Calculated properties

We ran HSE06 hybrid DFT on the PbRhZrLi(110) surface (F-43m, #216) (13.7 Å thick) and found that its computed band-gap energy is 0.26 eV.
We ran r2SCAN meta-GGA on Cd<sub>3</sub>ZnAg<sub>4</sub>Sc<sub>8</sub> (Fmm2, #42) and found that its average nearest-neighbor distance around Cd (CN = 14) is 3.195 Å.
We ran r2SCAN+D3(BJ)-ATM on a neutral vacancy on the Se sublattice (VSe) (site 1 of 2) in ZnCu<sub>2</sub>SiSe<sub>3</sub>Te (Cm, #8) (32-atom cell, chemical potentials of the pure elements) and found that its formation enthalpy is 2.99 eV.
We ran HSE06 hybrid DFT on neutral Ga on the Ru site (GaRu) in Ga<sub>2</sub>RuSc<sub>4</sub>Mg (R-3m, #166) (32-atom cell, chemical potentials of the pure elements) (remark: doubtful: it includes the strain energy of another functional's geometry) and found that its formation enthalpy is -0.06 eV.
When P substituting for Se (PSe) (site 3 of 4) in a sheet of PtSSe (1 out of 12) is calculated with HSE06 hybrid DFT, the computed largest E<sub>g</sub> near the Fermi energy is 1.448 eV and the computed HOMO-LUMO gap is 0.000 eV.
When the (10-10) surface of Y3CuGa2Al3 (P-62m) (12.0 Å film) is calculated with HSE06 hybrid DFT, the work function φ is 3.33 eV.
When a neutral vacancy on the Al sublattice (VAl) in AlCr (P4/nmm, #129) (32-atom supercell, Al-rich conditions) is calculated with r2SCAN meta-GGA, the formation enthalpy is 2.60 eV.
When N substituting for O (NO) in CdBeO<sub>2</sub> (I-42d, #122) (N doping level: 12.5%) is calculated with HSE06 hybrid DFT, the computed largest E<sub>g</sub> near the Fermi energy is 1.792 eV, the computed HOMO-LUMO gap is 1.792 eV, the total magnetic moment per cell is 1 μ_B and the largest local spin magnetic moment μ<sub>spin</sub> is 0.558 μ_B.
We ran HSEsol on the AlSc<sub>2</sub>Y(110) surface (P4mm, #99) (9.4 Å thick) and found that its computed band-gap energy is 0.00 eV.
We ran EAM (force field) on the Cu<sub>3</sub>Au<sub>2</sub>Pt<sub>2</sub>(100) surface (P-1, #2) (8.1 Å thick) and found that its E<sub>surf</sub> is 1.87 J/m^2.
We ran HSE06 hybrid DFT on Au<sub>3</sub>V (P4/nmm, #129) (remark: doubtful: it includes the strain energy of another functional's geometry) and found that its ΔE<sub>f</sub> is 0.03 eV per atom.
We ran r2SCAN meta-GGA on Cu<sub>9</sub>Sc<sub>2</sub>Ca (C2/m, #12) (remark: doubtful: the k-mesh, or the interpolation on it, may be too coarse) and found that its average DOS within approximately ±0.4 eV of the Fermi level is 0.572 states/eV per atom.
We ran r2SCAN meta-GGA on Pb substituting for Cu (site 2 of 2) in Cu2ZnSiS4 (Pc) (1 in 8) and found that its ΔE<sub>sub</sub> is 2.63 eV.
We ran r2SCAN meta-GGA on RuRh3Co5 (Fmm2) and found that its ΔE<sub>f</sub> is 0.08 eV per atom.
When MoWS2Te2 (P-6m2) is calculated with r2SCAN+rVV10, the computed HOMO-LUMO gap is 0.000 eV.
We ran rVV10 on Y substituting for Mo (YMo) in molybdic oxide-II (P2<sub>1</sub>/m, #11) (1 out of 8) and found that its total magnetic moment per cell is 3 μ_B and its largest local spin magnetic moment μ<sub>spin</sub> is 1.421 μ_B.
When the (11-20) surface of CsZnAs (P-6m2) (6.3 Å film) is calculated with HSE06 hybrid DFT, the E<sub>vac</sub> − E<sub>VBM</sub> is 3.80 eV.
We ran r2SCAN meta-GGA on the (110) surface of Sc2Pd2Ge3 (Cmcm) (7.8 Å film) and found that its E<sub>surf</sub> is 1.40 J/m^2.
We ran r2SCAN meta-GGA on neutral S on the Sn site (SSn) (site 1 of 3) in NbSn<sub>3</sub>TiS<sub>10</sub> (P3m1, #156) (45-site supercell) and found that its average DOS within approximately ±0.4 eV of the Fermi level is 0.218 states/eV per atom.
We ran r2SCAN meta-GGA on an atomically thin sheet of La<sub>2</sub>GeI<sub>2</sub> and found that its cell length a is 4.503 Å and its separation of the outermost nuclei along the surface normal is 7.481 Å.
We ran DFT (PBEsol) on BaBiSbB2O7 (R3) (remark: doubtful: the cell and its end members may not have kept one structure) and found that its ΔH<sub>mix</sub> relative to BaSb<sub>2</sub>B<sub>2</sub>O<sub>7</sub> (R32) and BaBi<sub>2</sub>B<sub>2</sub>O<sub>7</sub> (R32) is 0.725 meV per atom.
When the Al<sub>2</sub>InAs<sub>3</sub>(100) surface (Cmc2<sub>1</sub>, #36) (12.3 Å thick) is calculated with WC, the E<sub>vac</sub> − E<sub>VBM</sub> is 5.25 eV.
We ran rVV10 on Zr2VSe6 (R-3) and found that its compression modulus is 38 GPa.
When a (100) slab of Ga<sub>5</sub>Mn<sub>2</sub> (thickness ≈ 9 Å, In substituted for the outermost Ga) is calculated with HSE06 hybrid DFT, the total magnetic moment per atom is 0.95 μ_B/atom.
We ran GAM on Co substituting for Zn (CoZn) in SnZnMg (Cmc2<sub>1</sub>, #36) (1 out of 8) (remark: doubtful: it includes the strain energy of another functional's geometry) and found that its ΔE<sub>sub</sub> is 0.22 eV.
When Sn substituting for Al in LaPt3Al2 (P6/mmm) (1 in 12) is calculated with BEEF-vdW (remark: doubtful: it includes the strain energy of another functional's geometry), the ΔE<sub>sub</sub> is 1.43 eV.
When Rh<sub>5</sub>Ti (Cmmm, #65) is calculated with r2SCAN+rVV10, the average DOS within approximately ±0.4 eV of the Fermi level is 0.965 states/eV per atom.
We ran r2SCAN meta-GGA on the Sn<sub>2</sub>CuPdLa(010) surface (P2<sub>1</sub>/m, #11) (8.9 Å thick) and found that its average nearest-neighbour interatomic distance is 2.745 Å, its slab thickness between the outermost nuclei is 7.215 Å and its shortest nearest-neighbor distance is 2.573 Å.
When CuSc<sub>3</sub> (Pnma, #62) is calculated with DFT (PBEsol), the atomic volume is 20.1 Å³/atom.
When Cu<sub>5</sub>AgPd<sub>2</sub> (I4/mmm, #139) is calculated with HSE12, the average DOS within approximately ±0.4 eV of the Fermi level is 0.213 states/eV per atom.
When Al<sub>8</sub>Nb<sub>3</sub>Ti (Cm, #8) is calculated with MACE-MPA-0 (machine-learned potential), the compression modulus is 145 GPa.
We ran DFT (PBEsol) on Fe substituting for Ir in LaIrNi2 (R3m) (1 in 8) and found that its average DOS within approximately ±0.4 eV of the Fermi level is 0.880 states/eV per atom, its spin polarisation in the vicinity of the Fermi level is -3.69 %, its total magnetic moment per cell is 2.525 μ_B and its largest local spin magnetic moment μ<sub>spin</sub> is 2.177 μ_B.